Sn<sub>4</sub>GeSe<sub>5</sub> (space group I4, No. 79) by SOGGA11 (remark: doubtful: it includes the strain energy of another functional's geometry) → energy of formation -0.32 eV/atom
CsBeAs (space group C2/m) by vdW-DF3-opt1 → energy of formation -0.50 eV/atom
La<sub>4</sub>As<sub>3</sub>Sb (space group Cmmm, No. 65) by LDA → energy of formation -1.45 eV/atom
CaCdH<sub>2</sub>O<sub>2</sub>F<sub>2</sub> (space group Pm, No. 6) by r2SCAN+D3(BJ) → energy of formation -2.29 eV/atom